DFT results

LAK on r2SCAN geometries predicts that a hydroxyl's H at interstitial H (charge +1) in amorphous InGaZnO4 (remark: such values missed their lab check, which had only other elements; a learned potential made the glass; some sites aren't minima in HSE06; some sites include a lasting rearrangement of the glass) has a size of the quadrupole coupling C_Q of ²H (mean over the 4 sites where its O is bonded to 2 In) of 0.251 MHz, a size of the quadrupole coupling C_Q of ²H (mean over the 7 sites where its O is bonded to 2 In and 1 Ga) of 0.260 MHz and a size of the quadrupole coupling C_Q of ²H (mean over the 9 sites where its O is bonded to 1 In and 1 Ga) of 0.191 MHz. HSE06 on r2SCAN geometries gives an H on metal at an O vacancy holding one H (charge +1) in amorphous In-Zn oxide (In:Zn = 1:3) (remark: such values missed their lab check, which had only other elements; a learned potential made the glass; some sites aren't minima in HSE06; some sites include a lasting rearrangement of the glass) a size of the quadrupole coupling C_Q of ²H (mean over the 8 sites where it's bonded to 2 Zn) of 0.052 MHz.